DFT results

Crystal & Symmetry & Case & Theory & Net magnetic moment [μB/atom] \\
\hline
zinc iron oxide ZnFe$_{2}$O$_{4}$ & No. 74 & - & GGA-PBEsol & 0.01 \\
GdRu$_{2}$GeSi & No. 107 & - & GGA-PBEsol & 1.42 \\
CrNb2CN2 & I4/mmm & - & PBEsol+SOC & 0.29 \\
intermetallic MnAl$_{2}$Ga & No. 194 & parallel magnetic moments & r²SCAN & 0.43 \\